PBEsol predicts that Li2HOCl (space group Pnma) has a ρ of 1.523 g/cm³, a ⟨dNN⟩ of 1.613 Å, a unit-cell parameter a of 9.649 Å, a b-axis lattice constant of 5.410 Å, a unit-cell edge length c of 5.544 Å and an average Cl-site bond length (5 nearest neighbors) of 2.374 Å.